Pca21-phase HfO2 doped with 3.12% Y and 3.12% Gd (cation-site basis) and containing 1.56% compensating O vacancies (O-site basis), stress-free, one quasi-random Hf30YGdO63 cell by HSE06 hybrid DFT (remark: not checked against measurements) -> lattice constant a 5.262 Å, lattice constant b 5.051 Å, lattice constant c 5.092 Å
Hf0.5Zr0.5O2:Sn (Pca2₁, Sn on 6.25% of cation sites), stress-free, one quasi-random Hf15Zr15Sn2O64 cell by HSE06 hybrid DFT (remark: not checked against measurements) -> lattice constant a 5.270 Å, lattice constant b 5.041 Å, lattice constant c 5.075 Å
wurtzite Al0.83Sc0.17N with Lu on 2.08% of the cation sites, stress-free, one quasi-random Al39Sc8LuN48 cell by r2SCAN meta-GGA (remark: not checked against measurements) -> lattice constant a 3.194 Å, lattice constant c 5.028 Å
wurtzite-type Al0.75Sc0.25N with lanthanum substituted on 16.7% of the cation sites, (0001) film at -2% biaxial strain, one quasi-random Al28Sc12La8N48 cell by DFT-LDA (remark: not checked against measurements) -> lattice constant a 3.273 Å, lattice constant c 5.251 Å
substitutionally disordered FCC Ir0.75Pt0.25 by r2SCAN meta-GGA -> lattice constant a 3.869 Å, mean Ir-Ir bond length 2.724 Å, mean Ir-Pt bond length 2.749 Å, mean Pt-Pt bond length 2.767 Å
wurtzite AlN co-doped with Ca (8.33% of cation sites) and Si (8.33% of cation sites), (0001) film at -2% biaxial strain, one quasi-random Al40Ca4Si4N48 cell by r2SCAN meta-GGA (remark: not checked against measurements) -> lattice constant a 3.082 Å, lattice constant c 5.105 Å
wurtzite-type GaN with boron substituted on 16.7% of the cation sites, (0001) film at -3% biaxial strain, one quasi-random Ga40B8N48 cell by r2SCAN meta-GGA (remark: not checked against measurements) -> lattice constant a 2.984 Å, lattice constant c 5.127 Å
perovskite SrTiO3 with 3 Ti replaced by Zr in a supercell of 8 formula units, one quasi-random cell, stress-free, space group P1, pseudocubic axes a ≤ b ≤ c by r2SCAN+rVV10 (remark: not checked against measurements) -> lattice constant a 3.972 Å, lattice constant b 3.973 Å, lattice constant c 3.995 Å, volume per formula unit 63.03 Å³, mean bond angle at the anions that join octahedra 164.4 degrees, largest deviation of a cell angle from 90° 0.1 degrees
β1-NiZn (P4/mmm) by r2SCAN meta-GGA -> lattice constant a 2.691 Å, lattice constant c 3.193 Å [experiment: a = 2.751, c = 3.211 Å (tetragonal)]
ZrO2 (polar orthorhombic Pca2₁) doped with Sr on 6.25% of the cation sublattice and charge-balanced by vacancies on 3.12% of O sites, (001) film at -2% biaxial strain, one quasi-random Zr30Sr2O62 cell by r2SCAN meta-GGA (remark: not checked against measurements) -> lattice constant a 5.203 Å, lattice constant b 4.977 Å, lattice constant c 5.217 Å
wurtzite-type Al0.83Sc0.17N with indium substituted on 2.08% of the cation sites, stress-free, one quasi-random Al39Sc8InN48 cell by DFT-LDA (remark: not checked against measurements) -> lattice constant a 3.167 Å, lattice constant c 4.983 Å
wurtzite Al0.67Sc0.33N co-doped with Zn (4.17% of cation sites) and Hf (4.17% of cation sites), stress-free, one quasi-random Al28Sc16Hf2Zn2N48 cell by r2SCAN meta-GGA (remark: not checked against measurements) -> lattice constant a 3.294 Å, lattice constant c 5.024 Å